Simulation summary

With DFT (r2SCAN), we obtain for a Zn atom (bonded to 4 O; 3.05 Å from the defect) at interstitial H (charge -1; as H on metal; nearest metals Ga at 1.6 Å, Ga at 2.4 Å, Zn at 2.5 Å, Zn at 3.0 Å and In at 3.5 Å) in amorphous 2:2:1 indium-gallium-zinc oxide (remark: such values missed their lab check; a learned potential made the glass; usually not the lowest form at this charge; includes a lasting rearrangement of the glass) a ⁶⁷Zn quadrupole coupling C_Q (eQV_zz/h) of 13.4 MHz and an electric-field-gradient (EFG) asymmetry η of 0.81.
With DFT (r2SCAN), we obtain for an undercoordinated Si site (three C neighbors, one dangling bond) to which F has been added near the boundary between SiO2 and 4H-SiC(1-100) (d = 0.4 Å into 4H-SiC from interface 2) (remark: one site in one model; a nearby site is lower; a lower state of another sort isn't counted; the site was built around H, so may be tight; a lower structure may be missing; not checked against measurements) a binding energy of F relative to a free F atom (positive if bound), charge state 0 before and after binding of 6.36 eV.
With PBEsol on rescaled r2SCAN geometries, we obtain for a free-standing (110) slab, 0.62 nm thick, of cobalt monosilicide (#198) (12 atomic planes, top and bottom surfaces Si-terminated, each truncated 0.58 Å outside the adjacent Co/Si plane) (remark: functionals differ widely on its moments) a maximum atomic magnetic moment of 0.30 μ_B, an algebraically smallest magnetic moment on any atom (largest moment defined as positive) of 0.00 μ_B and a sum of local magnetic moments per 16-atom cell of 1.16 μ_B.
With r2SCAN+rVV10 on rescaled r2SCAN geometries, we obtain for F bound to the N vacancy in tantalum nitride (#189) (F at a site neighboring 5 Ta) (remark: not checked against measurements) an Eb of interstitial F to the vacancy (no ZPE, Eb > 0 for attraction) of 0.16 eV and an energy released when the vacancy captures an interstitial F atom (positive if exothermic, with r²SCAN zero-point correction) of 0.21 eV.
Calculations on Mo cluster with 5 atoms on Ir(111) (unreacted with the surface) with r2SCAN+rVV10 (remark: this method missed its lab check) yield an energy of the heaped or upright form less the flat-lying form of 1.42 eV.
Calculations on a gain peak (mostly the scissor of NH2 bonded to Al) in the infrared difference spectrum (after less before, reacting groups only, field normal to the surface, 20 cm-1 line width) of the step N-H* + MoO2Cl2 → N-MoO2Cl* + HCl on AlN(10-10) passivated with one NH2 group on every outermost Al and one H atom on every outermost N (slab model with a cell area of 0.9 nm²) with r2SCAN+rVV10 (remark: the product may have lower forms) yield a vibrational frequency in the harmonic approximation of 1574 cm^-1.
Calculations on Si-Ge bond breaking by OH⁻(aq) in SiGe modeled as a Si(GeH3)2(OH)-GeH3 cluster (1 M etchant, 3 more waters treated explicitly, associative channel) with r2SCAN-D4/SMD//B3LYP-D4 (remark: this method missed its lab check) yield a Gibbs free energy of association of the separated reactants into the reactant complex at 25 °C of -21.0 kJ mol⁻¹, a G_rel of the 1st TS (forming Si–O bond, 25 °C, zero at separated reactants) of 38.2 kJ mol⁻¹, a relative free energy ΔG of the adduct IM1 at 25 °C (separated reactants taken as zero) of 7.8 kJ mol⁻¹, a G(TS2) − G(separated reactants) for the Si–Ge bond-breaking step at 25 °C of 17.6 kJ mol⁻¹, a free energy of intermediate 2, with the bond cleaved and a new group on the centre, relative to the isolated reactants at 25 °C of -19.4 kJ mol⁻¹ and a ΔG(TS3, H transfer) vs. separated reactants at 25 °C of -17.9 kJ mol⁻¹.
With DFT (PBEsol), we obtain for the Σ3 (111)[1-10] symmetric tilt grain boundary in bcc Mo (tension along z (GB normal) at 0 K, εxx = εyy = 0, 30-site bicrystal, min. width 4.5 Å, inter-GB distance 14 Å, ENCUT = 520 eV, εzz referred to the pure bicrystal length, σzz > 0 for tension) (remark: not fully relaxed) a normal stress at 23.25% strain of 27.6 GPa and a normal stress at 24% strain of 27.0 GPa.
With transition-state theory on r2SCAN+rVV10, we obtain for the reaction Si-O + NH3 → Si-NH2 + H-O of one molecule with one Si-O bond in MgSiO3 with an amorphous structure (at one 1.56 Å bond picked for a low transition state and for a low product, with the attacked Si bonded to 4 O, and the leaving O to 1 Si and 1 Mg at an angle of 135° to the bond) (remark: not checked against measurements; a learned potential made the glass; other bonds change too; the search is unsure in glasses with a metal; the attacked bond doesn't fully break; a higher saddle may lie on the way; no tunnelling or back reaction) a log₁₀ k_eff (effective rate per bond in s⁻¹, equilibrium with 1 bar gas, 400 °C) of 1.7 and a log₁₀ k_eff (effective rate per bond in s⁻¹, equilibrium with 1 bar gas, 900 °C) of 3.4.
With r2SCAN+rVV10, we obtain for the reaction O-H* + BCl3 → O-BCl2* + HCl on a-Si2N2O with NH2, OH and NH surface densities of 1.7, 3.4 and 3.4 nm⁻² (1.18 nm² periodic slab model) (remark: this method missed its lab check on barriers; a lower path may exist; a proton moves first, over the path's highest saddle; its edge-sharing tetrahedra may be unusually reactive; one patch of a glass that a learned potential made; the slab has a lower form) a transition-state energy (relative to the separated reactants, after a proton's move) of -1.33 eV and a transition-state energy of a proton's move on adsorption (relative to the separated reactants) of -0.89 eV.
With CCSD(T)//ωB97X-D3(BJ), we obtain for the gas-phase ion-pair formation e⁻ + SiPh(OMe) → Si(OMe)⁺ + Ph⁻ + e⁻ (remark: not checked against measurements) a 0 K thermochemical threshold energy of 8.81 eV.
Calculations on AlCl3 adsorbed on the clean Si-Co-Si-terminated CoSi2(111) surface (molecular adsorbate, areal density 0.91 nm⁻²) with vdW-DF2 (remark: not checked against measurements) yield an adsorption energy with respect to 1/2 Al2Cl6(g) of -0.16 eV.
With HSE06 (partly with r2SCAN force constants) + T-matrix and Boltzmann transport, we obtain for interstitial lithium in c-boron nitride (N_defect = 1e20 cm^-3, charge state +1, free-carrier scattering omitted) (remark: the same calculation in r2SCAN missed its lab check on dopants that give free carriers; the defect's scattering is probably a little low) an avg. phonon-defect scattering rate (ΔIFC only, f = 3 THz) of 0.024 ns⁻¹, an avg. phonon-defect scattering rate (ΔIFC only, f = 4 THz) of 0.080 ns⁻¹, an avg. phonon-defect scattering rate (ΔIFC only, f = 6 THz) of 0.44 ns⁻¹, an avg. phonon-defect scattering rate (ΔIFC only, f = 8 THz) of 1.4 ns⁻¹, an avg. phonon-defect scattering rate (ΔIFC only, f = 12 THz) of 7.2 ns⁻¹ and an avg. phonon-defect scattering rate (ΔIFC only, f = 16 THz) of 29 ns⁻¹.
With HSE06-D3//r2SCAN+rVV10, we obtain for adsorbed CH2 on Si(111):H with every surface Si site bearing one H (coverage 0.87 per nm², reacted: CH3 (with H from the surface, on Si)) (remark: not checked against measurements) an adsorption energy of the reacted state relative to the gas-phase molecule (negative if exothermic) of -4.99 eV.
With RPBE//rev-vdW-DF2, we obtain for the H-elimination step cyclo[C(CH2)CHCHCHCH]* → cyclo[C(CH)CHCHCHCH]* + H* on an Rh(211) slab an activation energy from the adsorbed reactant of 0.86 eV and a saddle-point energy with respect to the gaseous reactant of -1.19 eV.
Calculations on an O atom (bonded to 2 In and 2 Zn; 3.90 Å from the defect) at interstitial H (charge -1; as H on metal; nearest metals Ga at 1.6 Å, Zn at 1.9 Å, Zn at 2.3 Å, In at 3.0 Å and Zn at 3.2 Å) in amorphous 1:1:2 indium-gallium-zinc oxide with DFT (r2SCAN) (remark: such values missed their lab check; a learned potential made the glass; usually not the lowest form at this charge; includes a lasting rearrangement of the glass) yield a ¹⁷O C_Q of 2.98 MHz and an electric-field-gradient (EFG) asymmetry η of 0.17.